Within r2SCAN meta-GGA, C2Sc4Se in Cmcm, #63 is found to have a shear elastic modulus of 78 GPa and an E of 192 GPa.
Within r²SCAN+rVV10, Pd5SnSe2 in I4/mmm is found to have a shear elastic modulus of 36 GPa and an E of 90 GPa.
Within r2SCAN meta-GGA, MgO10V5 in P-1, #2 is found to have a shear elastic modulus of 88 GPa and an E of 229 GPa.
PSY in Pnma, #62 was studied in r²SCAN+rVV10, where its shear elastic modulus equals 58 GPa and its E equals 144 GPa.
KSn2Br5 in I4/mcm was studied in r²SCAN+rVV10, where its shear elastic modulus equals 10 GPa and its E equals 26 GPa.
SrCaInN in Cmcm was studied in r2SCAN meta-GGA, where its shear elastic modulus equals 29 GPa and its E equals 70 GPa.
Within DFT (PBEsol), B2 CoGa in Pm-3m, #221 is found to have a shear elastic modulus of 80 GPa and an E of 213 GPa.
Ag8Pt in I4/mmm, #139 was studied in r2SCAN meta-GGA, where its shear elastic modulus equals 36 GPa and its E equals 97 GPa.
Sb2SiTi4V in I4/mcm, #140 was studied in r²SCAN+rVV10, where its shear elastic modulus equals 78 GPa and its E equals 195 GPa.
Ba16Mo8O48Sc7Zr in I4/mmm, #139 was studied in r²SCAN+U, where its shear elastic modulus equals 91 GPa and its E equals 229 GPa.
Hg2MgTe4Zn in I-42m, #121 was studied in r²SCAN+rVV10, where its shear elastic modulus equals 15 GPa and its E equals 41 GPa.
B11 AgTi was studied in r2SCAN meta-GGA, where its shear elastic modulus equals 47 GPa and its E equals 124 GPa.
Within r2SCAN meta-GGA, ErO4P in I4_1/amd, #141 is found to have a shear elastic modulus of 72 GPa and an E of 188 GPa.
AsCe4S3 in I4/mmm, #139 was studied in r²SCAN+rVV10, where its shear elastic modulus equals 48 GPa and its E equals 120 GPa.
MAX-phase InNZr2 was studied in r2SCAN meta-GGA, where its shear elastic modulus equals 86 GPa and its E equals 216 GPa.
Al4ScV2 in I4/mmm, #139 was studied in r2SCAN meta-GGA, where its shear elastic modulus equals 89 GPa and its E equals 209 GPa.